crystal & space group & system & theory & density of states within about 0.4 eV of the Fermi energy [states/eV per atom] \\
\hline
Rh$_{2}$SnY & No. 194 & neutral Y monovacancy ($\mathrm{V_{Y}}$), 32-atom cell & r2SCAN+SOC & 0.693 \\